Computed values

the gas-phase reaction CH2CHCHO → CH2CH + HCO was studied in ωB97M-V//PBE0-D3(BJ) (remark: not checked against measurements), where its reaction enthalpy at 298 K equals 403.6 kJ/mol. The reaction O-H* + SiMe3(NMe2) → O-SiMe3* + HNMe2 (SiMe3(NMe2) = (dimethylamino)trimethylsilane) on GaN(0001) with a mixed 3:1 OH:H2O termination, one group on every top Ga atom (1.05 nm² cell, gas at 10 Pa) was studied in transition-state theory on r2SCAN+rVV10 (remark: this method missed its lab check on sticking probabilities; the polar slab has an unscreened field; the saddle may be that of another motion; the slab has a lower form; with estimated vibrations), where its log10 of the prefactor of the reaction from the adsorbed state in s⁻¹ (250 °C) equals 8.8 and its log10 of the rate constant of the reaction from the adsorbed state in s⁻¹ (250 °C) equals -4.3. The reaction Ru(tmm)(CO)3 → Ru(tmm)(CO)2* + CO (Ru(tmm)(CO)3 = tricarbonyl(trimethylenemethane)ruthenium) at a full inhibitor layer of (dimethylamino)trimethylsilane (bound by SiMe3(NMe2) + H* → SiC3H9* + C2H7N; 3.0 per nm²), less one molecule per cell, on hydroxylated m-ZrO2(-111) with 4.5 bridging OH/nm² (1.33 nm² cell) was studied in HSE06-D3(BJ)//r2SCAN+rVV10 (remark: not checked against measurements; an unconfirmed saddle), where its transition-state energy (relative to the separated reactants) equals 0.99 eV, its activation barrier (from the adsorbed state) equals 1.86 eV and its shift of the transition-state energy by the inhibitor (inhibited less uninhibited surface, each at its best site) equals 0.28 eV. a single adsorbed Cu atom on Cu(111) surface-alloyed with In to 25% of the top layer was studied in r2SCAN+rVV10 (remark: not checked against measurements; the added element's arrangement is assumed), where its hopping diffusion barrier in the easiest direction equals 0.490 eV and its barrier for exchange with a surface atom equals 0.859 eV.